Simulation summary

Calculations on the In$_{\mathrm{Al}}$ defect in WFe$_2$Al [P4/mmm] (1 in 8) with PBEsol+DMFT (remark: doubtful: the result may owe much to the strain of another method's geometry) yield a maximum long-time d-shell magnetic moment in the paramagnetic phase of 0.614 μB and a largest instantaneous d-shell magnetic moment of 1.784 μB.
Calculations on TiHf$_2$NbO$_8$ [Cmm2] with PBEsol+DMFT yield a maximum long-time d-shell magnetic moment in the paramagnetic phase of 0.943 μB and a largest instantaneous d-shell magnetic moment of 1.365 μB.
Calculations on the Mo$_{\mathrm{Nb}}$ defect in NbV$_2$Al [Fm-3m] (1 in 8) with PBEsol+DMFT yield a maximum long-time d-shell magnetic moment in the paramagnetic phase of 0.402 μB and a largest instantaneous d-shell magnetic moment of 1.971 μB.
Calculations on the neutral Vac$_{\mathrm{V}}$ defect in CaV$_2$Ga$_4$ [I4/mmm] (28-atom cell) with PBEsol+DMFT yield a maximum long-time d-shell magnetic moment in the paramagnetic phase of 1.554 μB and a largest instantaneous d-shell magnetic moment of 2.424 μB.
With PBEsol+DMFT, we obtain for NbIrCo$_4$ [F-43m] a maximum long-time d-shell magnetic moment in the paramagnetic phase of 0.617 μB and a largest instantaneous d-shell magnetic moment of 1.739 μB.
Calculations on the neutral V$_{\mathrm{Ge}}$ defect (site 1 of 3) in ZrNbNi$_2$Ge$_4$ [P4mm] (32-atom cell) with PBEsol+DMFT yield a maximum long-time d-shell magnetic moment in the paramagnetic phase of 0.140 μB and a largest instantaneous d-shell magnetic moment of 1.755 μB.
With PBEsol+DMFT, we obtain for the (110) face of Ti$_8$Ir$_2$Ga [C2/m] (4.1 Å film) a maximum long-time d-shell magnetic moment in the paramagnetic phase of 0.304 μB, a largest instantaneous d-shell magnetic moment of 1.692 μB and a m*/m$_{band}$ of 1.246.
With PBEsol+DMFT, we obtain for As substituting for Se (next to 1 Ga and 3 V) in V3CoGaSe8 [R3m] (1 in 16) a maximum long-time d-shell magnetic moment in the paramagnetic phase of 0.848 μB and a largest instantaneous d-shell magnetic moment of 1.961 μB.
Calculations on Cr$_{12}$AlGaGe$_2$ [Fm-3] with PBEsol+DMFT yield a maximum long-time d-shell magnetic moment in the paramagnetic phase of 0.164 μB, a largest instantaneous d-shell magnetic moment of 1.969 μB and a m*/m$_{band}$ of 1.284.
Calculations on the (100) face of BaFeRhP$_2$ [I-4m2] (5.8 Å film) with PBEsol+DMFT yield a maximum long-time d-shell magnetic moment in the paramagnetic phase of 1.820 μB and a largest instantaneous d-shell magnetic moment of 2.252 μB.
With PBEsol+DMFT, we obtain for the (100) face of TiPt$_5$ [Cmmm] (3.9 Å film) a maximum long-time d-shell magnetic moment in the paramagnetic phase of 0.000 μB, a largest instantaneous d-shell magnetic moment of 1.523 μB and a m*/m$_{band}$ of 1.009.
Calculations on the (100) face of TaCo$_4$Al$_3$ [I4/mmm] (4.1 Å film) with PBEsol+DMFT yield a maximum long-time d-shell magnetic moment in the paramagnetic phase of 0.339 μB, a largest instantaneous d-shell magnetic moment of 1.441 μB and a m*/m$_{band}$ of 1.495.
With PBEsol+DMFT, we obtain for MnAl$_6$Si$_2$ [P-62m] a maximum long-time d-shell magnetic moment in the paramagnetic phase of 0.342 μB, a largest instantaneous d-shell magnetic moment of 1.867 μB and a m*/m$_{band}$ of 1.208.
With PBEsol+DMFT, we obtain for the Ga$_{\mathrm{Si}}$ defect (next to 9 Ir and 1 Ni) in Ir$_3$NiSi$_2$ [Pmc2$_1$] (1 in 8) a maximum long-time d-shell magnetic moment in the paramagnetic phase of 0.116 μB and a largest instantaneous d-shell magnetic moment of 1.008 μB.
Calculations on the In$_{\mathrm{Fe}}$ defect in Heusler MnFe$_2$Si (25% In) with PBEsol+DMFT yield a maximum long-time d-shell magnetic moment in the paramagnetic phase of 2.685 μB and a largest instantaneous d-shell magnetic moment of 3.069 μB.
Calculations on 2H-niobium disulfide [P6$_3$/mmc] with PBEsol+DMFT yield a maximum long-time d-shell magnetic moment in the paramagnetic phase of 0.244 μB and a largest instantaneous d-shell magnetic moment of 1.692 μB.
With PBEsol+DMFT, we obtain for TiFeCoSn [F-43m] a maximum long-time d-shell magnetic moment in the paramagnetic phase of 0.850 μB, a largest instantaneous d-shell magnetic moment of 1.845 μB and a m*/m$_{band}$ of 2.272.
With PBEsol+DMFT, we obtain for LaBi3Fe4O12 [Pm] a maximum long-time d-shell magnetic moment in the paramagnetic phase of 4.688 μB and a largest instantaneous d-shell magnetic moment of 4.716 μB.
With PBEsol+DMFT, we obtain for the (10-10) face of IrNi$_5$ [P-62m] (7.5 Å film) a maximum long-time d-shell magnetic moment in the paramagnetic phase of 0.558 μB, a largest instantaneous d-shell magnetic moment of 1.064 μB and a m*/m$_{band}$ of 2.184.
Calculations on the F$_{\mathrm{O}}$ defect (site 3 of 6) in CuI$_2$O$_6$ [P2$_1$] (1 in 24) with PBEsol+DMFT yield a maximum long-time d-shell magnetic moment in the paramagnetic phase of 0.963 μB and a largest instantaneous d-shell magnetic moment of 0.996 μB.
With PBEsol+DMFT, we obtain for NiSbO$_2$ [C222$_1$] a maximum long-time d-shell magnetic moment in the paramagnetic phase of 0.921 μB and a largest instantaneous d-shell magnetic moment of 1.049 μB.
Calculations on a neutral vanadium-on-Bi antisite (site 2 of 2) in Bi$_4$V$_2$O$_{11}$ [P-1] (34-atom cell) with PBEsol+DMFT yield a maximum long-time d-shell magnetic moment in the paramagnetic phase of 1.935 μB and a largest instantaneous d-shell magnetic moment of 2.159 μB.
With PBEsol+DMFT, we obtain for the Pt$_{\mathrm{Fe}}$ defect in Fe$_2$B (diiron boride) [I4/mcm] (1 in 16) a maximum long-time d-shell magnetic moment in the paramagnetic phase of 1.069 μB and a largest instantaneous d-shell magnetic moment of 2.012 μB.
Calculations on MnRe$_3$Al$_2$ [Amm2] with PBEsol+DMFT yield a maximum long-time d-shell magnetic moment in the paramagnetic phase of 0.390 μB, a largest instantaneous d-shell magnetic moment of 2.009 μB and a m*/m$_{band}$ of 1.221.